| Crystal | Symmetry | Functional | Result | experimental value |
|---|---|---|---|---|
| Y2Fe3Ni | R-3m | r²SCAN | calculated density 6.80 g/cm3; energy above the convex hull of competing phases 80 meV atom⁻¹; energy of cohesion 4.54 eV atom⁻¹; DOS at EF 0.71 per eV per atom | - |
| LuPdPb | P-62m | r²SCAN | calculated density 12.44 g/cm3; energy above the convex hull of competing phases -11 meV atom⁻¹; energy of cohesion 4.48 eV atom⁻¹; DOS at EF 0.32 per eV per atom | - |
| Zr2Al | Cmmm | r²SCAN | calculated density 5.64 g/cm3; energy above the convex hull of competing phases 41 meV atom⁻¹; energy of cohesion 5.35 eV atom⁻¹; DOS at EF 0.94 per eV per atom | Zr2Al (phase not stated): density = 5.654 g/cm³ (X-ray density) |
| Sc2IrCu | Fm-3m | PBE | calculated density 8.43 g/cm3; energy above the convex hull of competing phases -44 meV atom⁻¹; energy of cohesion 5.47 eV atom⁻¹; DOS at EF 0.59 per eV per atom | - |
| TaZn | Pm-3m | r²SCAN | calculated density 13.02 g/cm3; energy above the convex hull of competing phases 322 meV atom⁻¹; energy of cohesion 4.53 eV atom⁻¹; DOS at EF 0.70 per eV per atom | - |
| FeRhF6 | Fm-3m | r²SCAN | calculated density 3.86 g/cm3; energy above the convex hull of competing phases 64 meV atom⁻¹; energy of cohesion 4.07 eV atom⁻¹ | - |
| NaFe4S4 | P1 | r2SCAN+rVV10 | calculated density 3.54 g/cm3; energy of cohesion 4.31 eV atom⁻¹ | - |
| Rb4RhO4 | I4/m | r²SCAN | calculated density 3.98 g/cm3; energy above the convex hull of competing phases -67 meV atom⁻¹; energy of cohesion 3.47 eV atom⁻¹ | - |
| RbNaPtP2 | Cmcm | PBE | calculated density 4.88 g/cm3; energy above the convex hull of competing phases -20 meV atom⁻¹; energy of cohesion 3.41 eV atom⁻¹ | - |
| SrPtCd | Pnma | PBE | calculated density 8.79 g/cm3; energy above the convex hull of competing phases -25 meV atom⁻¹; energy of cohesion 3.31 eV atom⁻¹; DOS at EF 0.35 per eV per atom | - |
| chlorine pentafluoride | I4 | r2SCAN+rVV10 | calculated density 2.75 g/cm3; energy above the convex hull of competing phases -198 meV atom⁻¹; energy of cohesion 1.68 eV atom⁻¹ | - |
| LiMn2S4 | Fd-3m | r²SCAN | calculated density 3.26 g/cm3; energy above the convex hull of competing phases 13 meV atom⁻¹; energy of cohesion 3.81 eV atom⁻¹; DOS at EF 0.43 per eV per atom | - |